First-principles data

dissociation of adsorbed CH3OH into adsorbed CH2OH and H on F-precovered Ru(0001) (11.8 F atoms per nm²), in-plane cell area 1.02 nm² by r2SCAN+rVV10//rev-vdW-DF2 (remark: the same calculation in rev-vdW-DF2 missed its lab check on clean surfaces' barriers; the barrier may be too high, as the path starts above the reactants' lowest state; any barrier to entering the layer is left out) → energy of the transition state relative to the gas-phase reactant 0.14 eV